Computed values

- TiNbSe4 (P2/m), -2% biaxial strain in the (001) plane: rVV10 N(E) within ~0.2 eV of E_F 0.512 states/eV per atom, strain energy 7.889 meV/atom, mean in-plane stress σ_∥ (positive = tensile) -2.962 GPa